formula  space group  system  method  remark  result
cubic K₂TeBr₆  Fm-3m, #225  -1% uniaxial deformation along [001]  MACE-MPA-0+D3(BJ) (machine-learned potential)  -  total energy per atom referenced to zero strain 0.124 meV/atom; uniaxial stress σ (positive in tension) -0.119 GPa
orthorhombic NiIr₅  Cmmm, #65  under biaxial strain of -1% in the (001) plane  PET-OMAD-S (machine-learned potential)  -  total energy per atom referenced to zero strain 4.709 meV/atom; average in-plane normal stress (+ tensile, − compressive) -5.559 GPa
cubic KYbBr₃  Pm-3m, #221  under biaxial strain of +0.75% in the (111) plane  r2SCAN  4f levels left out  total energy per atom referenced to zero strain 0.390 meV/atom; average in-plane normal stress (+ tensile, − compressive) 0.253 GPa
V5RuGe2  P-4m2  -2.4% uniaxial strain along [100], other dimensions held  MACE-MPA-0 (machine-learned potential)  -  total energy per atom referenced to zero strain 7.730 meV/atom; uniaxial stress σ (positive in tension) -8.064 GPa
tetragonal InBi  P4/nmm, #129  under biaxial strain of +2.4% in the (110) plane  LDA  doubtful  total energy per atom referenced to zero strain 7.052 meV/atom
tetragonal SrRuO₃  I4/mcm, #140  under biaxial strain of +2.4% in the (100) plane  PET-OMat-S (machine-learned potential)  -  total energy per atom referenced to zero strain 10.79 meV/atom; average in-plane normal stress (+ tensile, − compressive) 5.690 GPa
monoclinic Mg₂Ge₂P₃As  Pm, #6  -2% uniaxial deformation along [001]  r2SCAN  -  total energy per atom referenced to zero strain 2.252 meV/atom; uniaxial stress σ (positive in tension) -1.544 GPa
tetragonal TiAu₄  I4/m, #87  +3% uniaxial deformation along [110]  SevenNet-0 (machine-learned potential)  -  total energy per atom referenced to zero strain 1.424 meV/atom; uniaxial stress σ (positive in tension) 0.842 GPa
InGaZnO4  R3m  -3% biaxial strain in the (11-20) plane  PBEsol  -  total energy per atom referenced to zero strain 15.63 meV/atom; average in-plane normal stress (+ tensile, − compressive) -6.775 GPa
stannite Cu₂ZnSiS₄  -  under biaxial strain of +0.8% in the (110) plane  PET-OMat-S (machine-learned potential)  -  total energy per atom referenced to zero strain 1.100 meV/atom; average in-plane normal stress (+ tensile, − compressive) 1.175 GPa
Ruddlesden-Popper Ba₄Zr₃S₁₀  I4/mmm, #139  -1.5% uniaxial deformation along [110]  r2SCAN+SOC  -  total energy per atom referenced to zero strain 1.675 meV/atom; uniaxial stress σ (positive in tension) -1.354 GPa
CdHgZn2Te4  Cm  -0.5% biaxial strain in the (001) plane  Stillinger-Weber (force field)  -  total energy per atom referenced to zero strain 0.347 meV/atom; average in-plane normal stress (+ tensile, − compressive) -0.360 GPa
trigonal Ge₅SnS₅Se  P3m1, #156  under biaxial strain of -3% in the (10-10) plane  PBEsol  doubtful: the cells may differ in a second way, such as a distortion that only some of them made, so their differences needn't come from the stated change  total energy per atom referenced to zero strain 6.920 meV/atom; average in-plane normal stress (+ tensile, − compressive) -2.599 GPa
orthorhombic BaCaTi₂O₆  Amm2, #38  under biaxial strain of +3% in the (010) plane  MACE-MPA-0 (machine-learned potential)  -  total energy per atom referenced to zero strain 16.93 meV/atom; average in-plane normal stress (+ tensile, − compressive) 6.610 GPa
tetragonal TiNi₅Cu₂  I4/mmm, #139  under biaxial strain of +0.8% in the (001) plane  MACE-MPA-0 (machine-learned potential)  -  total energy per atom referenced to zero strain 0.806 meV/atom; average in-plane normal stress (+ tensile, − compressive) 1.363 GPa
Mg2Si  Fm-3m  +2.4% uniaxial strain along [111], other dimensions held  PET-MAD-S 1.6 (machine-learned potential)  -  total energy per atom referenced to zero strain 4.533 meV/atom; uniaxial stress σ (positive in tension) 2.747 GPa